Task: estimate the HSE06 + SOC result for In0.5Ga0.5P/In0.125Al0.0625Ga0.8125As0.375P0.625 on GaAs(001).
Answer: ΔE_c (second layer relative to the first layer) 0.0906 eV, ΔE_v (first layer relative to the second layer) -0.224 eV, calculated band gap E_g of the first layer 1.94 eV and calculated band gap E_g of the second layer 1.81 eV